Simulation summary

According to rVV10, TiNbI6 in Fm-3m (under an applied pressure of 1 GPa) has a net spin moment of 0.00 μB/atom.
According to WC, MnFeCo4Ni2 in P3m1 (under biaxial strain of +2% in the (0001) plane, other dimensions fixed) has a net spin moment of 1.11 μB/atom.
According to PBE, Fe2Ti4Ge5 in Ibam has a net spin moment of 0.00 μB/atom.
At the PW91 level, CsVMo2O8 in P-3m1 (under an applied pressure of 8 GPa) shows a net spin moment of 0.17 μB/atom.